DFT results

Within PET-OMat-S (machine-learned potential), MgCu2GeTe4 (#121) (under 6 GPa pressure) (remark: without LO-TO splitting) is found to have a highest-frequency Γ mode without LO–TO splitting of 296 cm⁻¹.
GaAl2P3 (#71) was studied in DFT (r2SCAN) (remark: without LO-TO splitting), where its highest-frequency Γ mode without LO–TO splitting equals 300 cm⁻¹.